* Te2SO3 [Pmn21]: r²SCAN+rVV10 crystal density 4.88 g/cm3, decomposition energy ΔEd (compound minus competing phases) 169 meV atom⁻¹, E_coh 3.51 eV atom⁻¹
* HoTi3Sn [Pmma]: r2SCAN (remark: 4f moments left out) largest atomic magnetic moment 0.42 μ_B, μ0M 0.07 T, magnitude of the spin polarisation of the Fermi-level density of states 35 %, energy of the lowest non-ferromagnetic order relative to the ferromagnetic state 10 meV per magnetic atom
* orthorhombic Co₃B₂ [Pnma, No. 62]: r2SCAN average volume per atom 8.6 Å³/atom
* triclinic CoNbF₆ [P1̄, No. 2]: r²SCAN+U crystal density 4.28 g/cm3, decomposition energy ΔEd (compound minus competing phases) 56 meV atom⁻¹
* AuIrO2 [R-3m], (10-14) surface: r2SCAN specific surface energy 1.05 J/m²
* rhombohedral Be₂AlF₇ [R3̄, No. 148]: r2SCAN formation energy per atom -3.64 eV atom⁻¹
* tetragonal NaPd₂Al [P4/mmm, No. 123]: r2SCAN average volume per atom 16.4 Å³/atom
* triclinic MnF₆ [P1̄, No. 2]: r²SCAN+U+rVV10, by a search for non-collinear orders net magnetic moment (non-collinear calculation) 1.00 μB per formula unit